r²SCAN predicts that Ni1 Pt2 V1 (Pmmn, #59) has a formation energy with respect to competing phases of -35 meV per atom and an electronic density of states at the Fermi level N(EF) of 0.63 per eV per atom.
r²SCAN gives O9 Ta2 Ti2 (C2/m, #12) a formation energy with respect to competing phases of 26 meV per atom.
r2SCAN+U predicts that O4 Ta1 Ti1 (Pc, #7) has a formation energy with respect to competing phases of 31 meV per atom.
r²SCAN gives Ga1 Ge1 Nd1 O6 Sr1 (P-1, #2) a formation energy with respect to competing phases of 32 meV per atom.
r2SCAN+rVV10 predicts that O3 Pb1 Po1 (Cc, #9) (remark: with spin-orbit coupling) has a formation energy with respect to competing phases of 32 meV per atom.
r²SCAN gives Ba4 Nb4 O24 Pb2 Sn1 Ti4 (P-42m, #111) (remark: with spin-orbit coupling) a formation energy with respect to competing phases of 98 meV per atom.
r²SCAN gives B2 Cs5 O10 Sc1 W1 (P21, #4) a formation energy with respect to competing phases of 4 meV per atom.
r²SCAN predicts that L21 Ru2ZrSn has a formation energy with respect to competing phases of -194 meV per atom and an electronic density of states at the Fermi level N(EF) of 0.02 per eV per atom.
r²SCAN gives BaPbLa2Ga2O8 (P21) a formation energy with respect to competing phases of 22 meV per atom and an atomisation energy per atom of 5.65 eV/atom.
r2SCAN+rVV10 gives S1 Se1 (P4/nmm, #129) a formation energy with respect to competing phases of 210 meV per atom and an electronic density of states at the Fermi level N(EF) of 0.33 per eV per atom.
r2SCAN+rVV10 predicts that Bi4 Cu3 La3 (I-43d, #220) (remark: with spin-orbit coupling) has a formation energy with respect to competing phases of 31 meV per atom.
r2SCAN+rVV10 predicts that NaCl-type SnSe (remark: with spin-orbit coupling) has a formation energy with respect to competing phases of 41 meV per atom.